First-principles data

- PtPdNi₂ in R3m, on the lattice of FePdNi2: PBEsol ⟨dNN⟩ 2.443 Å, avg. NN distance at the Pt site (12 neighbors) 2.616 Å